Calculated properties

| compound | space group | system | functional | result |
|---|---|---|---|---|
| delta-tungsten carbide | - | (0001)-plane biaxial strain: -4.5%, cell clamped out of plane | PET-OMat-S (machine-learned potential) | energy relative to the unstrained cell 134.9 meV/atom; mean in-plane stress, positive in tension -50.29 GPa |
| MoS2Se2W | #156 | [11-20]–[0001] shear strain: +2.4% | PBE+D3(BJ) | energy relative to the unstrained cell 0.741 meV/atom; shear stress 0.519 GPa |